Within r²SCAN+rVV10, the (101̄1) Ga₅Mg surface (space group P6/mmm, hexagonal) (remark: perhaps lowered by a distortion) is found to have a surface energy γ of 0.25 J/m^2.
Within DFT-PBEsol, the (100) Ba₂Nb₅O₉ surface (space group P4/mmm, tetragonal) is found to have a surface energy γ of 1.33 J/m^2.
Within r²SCAN+U+rVV10, the (111) Ba₂CuF₆ surface (space group Cmce, orthorhombic) is found to have a surface energy γ of 0.73 J/m^2.
the (130) AsOPr surface (space group Imm2, orthorhombic) was studied in DFT (r2SCAN), where its surface energy γ equals 0.78 J/m^2.
Within DFT (r2SCAN), the (101) CaP₃Pd₄ surface (space group P4/mmm, tetragonal) is found to have a surface energy γ of 0.88 J/m^2.
Within r²SCAN+rVV10, the (011) BaI₇Na₅ surface (space group Cmcm, orthorhombic) is found to have a surface energy γ of 0.28 J/m^2.
Within DFT (r2SCAN), the (110) Cu₄Hf₃Si₄ surface (space group Immm, orthorhombic) is found to have a surface energy γ of 1.73 J/m^2.
Within r²SCAN+U+rVV10, the (011) β-Cu₂O₇V₂ surface (space group C2/c, monoclinic) is found to have a surface energy γ of 0.68 J/m^2.
Within r²SCAN+rVV10, the (201) surface of Zn2Sn2SbAs3 (space group C2) is found to have a surface energy γ of 0.77 J/m^2.
the (101̄2) N₃Sc₄Zn surface (space group P6₃/mmc, hexagonal) was studied in DFT (r2SCAN), where its surface energy γ equals 1.60 J/m^2.
Within r²SCAN+U, the (011̄) Li₂O₁₆Si₅Zn₅ surface (space group P1, triclinic) (remark: may be polar) is found to have a surface energy γ of 1.13 J/m^2.
The (100) surface of orthorhombic ZnGeN2 (space group Pna21) was studied in DFT (r2SCAN), where its surface energy γ equals 1.83 J/m^2.
Within DFT (r2SCAN), the (001) surface of Al5Si (space group Cmmm) is found to have a surface energy γ of 0.98 J/m^2.
Within DFT (r2SCAN), the (001) GaInO₄Zn surface (space group P2₁/m, monoclinic) is found to have a surface energy γ of 0.48 J/m^2.
the (101̄1) AsMnRu surface (space group P6̄2m, hexagonal) was studied in DFT (r2SCAN), where its surface energy γ equals 1.42 J/m^2.
the (011) BeMg₁₅S₈Te₈ surface (space group C2, monoclinic) was studied in DFT (r2SCAN), where its surface energy γ equals 0.47 J/m^2.
Within DFT (r2SCAN), the (101̄1) La₇LuO₄₈Sb₈Ti₈ surface (space group P312, trigonal) is found to have a surface energy γ of 0.98 J/m^2.
the (001) Be₂Ti₃ surface (space group P4/mbm, tetragonal) was studied in DFT (r2SCAN), where its surface energy γ equals 2.14 J/m^2.
the (101̄8) AuN₄Ti₅ surface (space group P6₃/mmc, hexagonal) was studied in DFT-PBEsol, where its surface energy γ equals 2.21 J/m^2.
Within r²SCAN+rVV10, the (010) InTe₃Y₄ surface (space group Cmmm, orthorhombic) is found to have a surface energy γ of 0.72 J/m^2.
the (0001) SSc₂Se₂ surface (space group R3̄m, rhombohedral) was studied in r²SCAN+rVV10, where its surface energy γ equals 0.15 J/m^2.
The (30-2) surface of N2S3O5 (space group P21/c) was studied in r²SCAN+rVV10, where its surface energy γ equals 0.18 J/m^2.
Within DFT (r2SCAN), the (130) IrOY₃ surface (space group Cmcm, orthorhombic) is found to have a surface energy γ of 1.07 J/m^2.
Within r²SCAN+rVV10, the (111̄) Ge₂Se₆Si surface (space group C2/c, monoclinic) is found to have a surface energy γ of 0.38 J/m^2.
Within r²SCAN+U, the (20-21) surface of LiNiBO3 (space group P-6) (remark: may be polar) is found to have a surface energy γ of 1.21 J/m^2.
Within DFT (r2SCAN), the (601) HgLa₂O₂S₂ surface (space group C2/m, monoclinic) is found to have a surface energy γ of 0.67 J/m^2.
Within DFT (r2SCAN), the (100) Rh₂Sn₂Ti surface (space group Pmmn, orthorhombic) is found to have a surface energy γ of 1.21 J/m^2.
The (001) surface of Bi2OS2 (space group P4/nmm) was studied in r²SCAN+rVV10, where its surface energy γ equals 0.30 J/m^2.
Within DFT (r2SCAN), the (001) FeNi₄ surface (space group I4/m, tetragonal) is found to have a surface energy γ of 2.51 J/m^2.
The (0001) surface of Ti2AsTe2 (space group R-3m) was studied in r²SCAN+D4, where its surface energy γ equals 0.15 J/m^2.
the (112̄0) RhTiZn surface (space group P3̄m1, trigonal) was studied in DFT (r2SCAN), where its surface energy γ equals 1.75 J/m^2.
The (210) surface of BeGeN2 (space group Pna21) was studied in DFT (r2SCAN), where its surface energy γ equals 2.29 J/m^2.